Computed values

1. triclinic Pb5Sn2Se6Te (space group P1, #1), neutral V_Se (site 6 of 6), 28-atom supercell, referenced to the pure elements: PET-MAD-S 1.6 (machine-learned potential) defect formation enthalpy ΔHf 2.5 eV
2. HfZr3VN5 (space group I4mm), neutral Zr vacancy (site 2 of 3), 50-atom cell, from the pure elements: r2SCAN (remark: not the ground state) defect formation enthalpy ΔHf 3.6 eV
3. monoclinic TiRu3O8 (space group P2/m, #10), neutral V_O (site 4 of 4), 48-atom supercell, referenced to the pure elements: r2SCAN+D3(BJ)-ATM defect formation enthalpy ΔHf 4.1 eV
4. cubic TaWCr4 (space group F-43m, #216), neutral V_Cr, 24-atom supercell, referenced to the pure elements: r2SCAN+rVV10 defect formation enthalpy ΔHf 2.2 eV
5. tetragonal Sr2Ag4ZnSn3 (space group P-4m2, #115), neutral V_Ag (site 3 of 3), 30-atom supercell, referenced to the pure elements: HSE06 (remark: doubtful: it includes the strain energy of another functional's geometry) defect formation enthalpy ΔHf 0.3 eV
6. tetragonal La8Ge5Sb (space group I-4, #82), neutral V_Ge (site 2 of 2), 28-atom supercell, referenced to the pure elements: optB86b-vdW (remark: doubtful: it includes the strain energy of another functional's geometry) defect formation enthalpy ΔHf 3.0 eV
7. triclinic In4Al3P4As3 (space group P1, #1), neutral P_Al (next to 4 P), 28-atom supercell, referenced to the pure elements: rev-vdW-DF2 (remark: doubtful: it includes the strain energy of another functional's geometry) defect formation enthalpy ΔHf 3.0 eV
8. orthorhombic MnCo3B2 (space group Fmm2, #42), neutral Mn_Co (next to 4 B, 7 Co and 4 Mn), 36-atom supercell, referenced to the pure elements: SOGGA (remark: doubtful: it includes the strain energy of another functional's geometry) defect formation enthalpy ΔHf -0.1 eV
9. orthorhombic GeS (space group Amm2, #38), neutral Ge_S (4-fold site), 24-atom supercell, Ge-rich conditions: PET-OMAD-S (machine-learned potential) (remark: doubtful: it includes the strain energy of another functional's geometry) defect formation enthalpy ΔHf 1.5 eV
10. hexagonal Sc3Co2Zn3 (space group P-62m, #189), neutral Zn_Sc, 24-atom supercell, referenced to the pure elements: r2SCAN+rVV10 defect formation enthalpy ΔHf 1.2 eV
11. cubic RuCoAl (space group F-43m, #216), neutral V_Co, 24-atom supercell, referenced to the pure elements: r2SCAN+rVV10 (remark: doubtful: it includes the strain energy of another functional's geometry) defect formation enthalpy ΔHf 1.7 eV
12. trigonal Hf3MoC2Si2 (space group P3m1, #156), neutral V_C (next to 6 Hf), 32-atom supercell, referenced to the pure elements: r2SCAN+D3(BJ)+SOC (remark: doubtful: it includes the strain energy of another functional's geometry) defect formation enthalpy ΔHf 3.5 eV